Simulation summary

compound & symmetry & method & result & measured \\
\hline
rhombohedral LaKS$_2$ & R-3m & DFT (PBEsol) & a-axis length 4.242 angstrom; cell length c 21.70 angstrom; crystallographic density D$_x$ 3.567 g/cm³; average nearest-neighbor distance 2.966 angstrom; minimum first-shell coordination distance d$_{min}$ of K 3.228 angstrom; longest K bond length in the first coordination shell 3.228 angstrom & a = 4.264 Å (α-NaFeO2 type, X-ray diffraction) \\
B2 CoAl & Pm-3m & DFT (PBEsol) & a-axis length 2.822 angstrom; crystallographic density D$_x$ 6.345 g/cm³; average nearest-neighbor distance 2.444 angstrom & a = 2.862 Å (CsCl type), density 6.14 g/cm³ (B2, from lattice parameters) \\